- MgEu2BSi2 in No. 70: PBE+U E_form -0.2 eV atom⁻¹
- InAlO3 in No. 160, uniaxial [0001] strain of +1.6%, laterally clamped: SevenNet-l3i5+D3(BJ) (machine-learned potential) ΔE vs. the undeformed cell 2.624 meV/atom, uniaxial stress (+ tensile, − compressive) 4.694 GPa
- BaC2 (barium dicarbide) in No. 139, lattice fixed to that of CaC2: DFT (LDA) (remark: doubtful) density of electronic states g(E) within roughly 0.2 eV on either side of the Fermi level 0.431 states/eV per atom
- MgGeN2 in R3m: MACE-MPA-0 (machine-learned potential) V/N 13 Å3/atom